DFT results

Within r²SCAN, CaScAgSn (F-43m) is found to have a calculated band gap with SOC of 0.00 eV.
PbY2NpO8 (Cmmm) was studied in r²SCAN, where its net magnetization equals 0.0 Bohr magnetons per atom.
TiTcCoSn (F-43m) was studied in r²SCAN, where its enthalpy of formation equals -0.3 eV per atom.
Within r²SCAN+rVV10, C5H7AgO2 (P21/c) is found to have a m*_DOS,h of 6.4 m0, an effective density of states in the valence band at 300 K of 4.1e+20 per cm³ and a valence-band separation Ev1 − Ev2 of 0.04 eV.
NaLa(CO3)2 (Pmc21) was studied in HSE, where its calculated band gap equals 6.6 eV.
Hf3CuAu2Al3 (P-62m) was studied in r²SCAN, where its Hf 5d partial density of states at the Fermi level per eV per Hf atom equals 0.64, its Cu 3d partial density of states at the Fermi level per eV per Cu atom equals 0.078, its Au 5d partial density of states at the Fermi level per eV per Au atom equals 0.11 and its Al 3p partial density of states at the Fermi level per eV per Al atom equals 0.15.
Within r²SCAN, ZrNiIn (P-62m) is found to have a Ni–In nearest-neighbor distance of 2.59 Å and a Zr–Ni nearest-neighbor distance of 2.82 Å.
MnNi5Ge (P4/mmm) was studied in r²SCAN, where its imaginary part of the interband dielectric function at 0.5 eV equals 36, its imaginary part of the interband dielectric function at 0.75 eV equals 32, its imaginary part of the interband dielectric function at 1 eV equals 32, its imaginary part of the interband dielectric function at 1.25 eV equals 33, its imaginary part of the interband dielectric function at 1.5 eV equals 35 and its imaginary part of the interband dielectric function at 2 eV equals 29.
HfRh4In3 (I4/mmm) was studied in r²SCAN, where its elastic modulus c11 equals 265 GPa, its elastic modulus c12 equals 117 GPa, its elastic modulus c13 equals 154 GPa, its elastic modulus c33 equals 226 GPa, its elastic modulus c44 equals 93.2 GPa and its elastic modulus c66 equals 97.6 GPa.
Within r²SCAN+rVV10, C6H8FeN10O2S2 (C2/c) is found to have an absorption cross section per unit volume of a small sphere in water from 400 to 700 nm of 5.2 μm²/μm³ and an absorption cross section per unit volume of a small sphere in water from 700 to 1350 nm of 0.23 μm²/μm³.
Within r²SCAN+rVV10, (H3O)CF3SO3 (P21/c) is found to have a mean atoms-in-molecules (AIM) charge on C of 1.87 e, a mean atoms-in-molecules (AIM) charge on H of 0.69 e, a mean atoms-in-molecules (AIM) charge on S of 3.47 e, a mean atoms-in-molecules (AIM) charge on O of -1.35 e and a mean atoms-in-molecules (AIM) charge on F of -0.67 e.
Within r²SCAN, Ni2FeGa (P4/mmm) is found to have a mean atoms-in-molecules (AIM) charge on Ni of -0.32 e, a mean atoms-in-molecules (AIM) charge on Fe of 0.39 e and a mean atoms-in-molecules (AIM) charge on Ga of 0.25 e.